NbMoSn2S8 (space group Pmm2, No. 25), Ga_Sn defect (site 2 of 2), 1/4 substitution | r2SCAN+SOC (remark: doubtful: it includes the strain energy of another functional's geometry) | substitutional energy 0.35 eV
CaNi4O8 (space group R-3m, No. 166), Sb_Ni defect (site 2 of 2), 1/8 substitution | r2SCAN | substitutional energy -1.55 eV
SrIrSi (space group P213, No. 198), As_Si defect, 1/8 substitution | PET-OMAD-S (machine-learned potential) | substitutional energy -0.03 eV
In3Al2P3Sb2 (space group Cm, No. 8) | PBEsol+D3(BJ) (remark: doubtful: it includes the strain energy of another functional's geometry) | ΔEf -0.13 eV atom⁻¹
Bi4Sb2Se9 (space group C2/m) | N12-SX (remark: doubtful: it includes the strain energy of another functional's geometry) | E_mix (ref. Bi2Se3 and Sb2Se3, both P-3m1) -3.794 meV atom⁻¹
beta-Mn-type Mo3Al2C, Pt_Al defect, 12.5% Pt-doped | r2SCAN (remark: doubtful: the cells may differ in a second way, such as a distortion that only some of them made, so their differences needn't come from the stated change) | mean density of states in a window of roughly ±0.4 eV centred on EF 0.581 states/eV per atom
Ta3W2Mo3 (space group Immm, No. 71), (010) slab, film thickness 6.7 Å | EAM (force field) | γ_surf 2.24 J/m²
Hf4ZnGaN2 (space group P-6m2), neutral Hf vacancy (site 2 of 2), 32-atom cell | r2SCAN | mean outward relaxation of the nearest neighbours around the defect 0.120 Å | max. displacement of host atoms 0.128 Å
HfZr3Se4Te4 (space group Cm, No. 8) | r2SCAN+D3(BJ) | mean density of states in a window of roughly ±0.4 eV centred on EF 0.179 states/eV per atom
LaAuZn2Si (space group Imm2, No. 44), (100) slab, film thickness 12.7 Å | r2SCAN+SOC | mean density of states in a window of roughly ±0.2 eV centred on EF 0.446 states/eV per atom
Ti2Nb2CN3 (space group P4mm, No. 99) | PBEsol | lowest zone-center optical phonon frequency (negative if imaginary) 151.0 cm-1
Ti2CuAl3 (space group P63/mmc, No. 194), (10-10) slab, film thickness 13.3 Å | PBEsol | mean density of states in a window of roughly ±0.2 eV centred on EF 0.870 states/eV per atom | spin polarisation near the Fermi level -9.56 % | largest local spin magnetic moment μ_spin 0.517 μ_B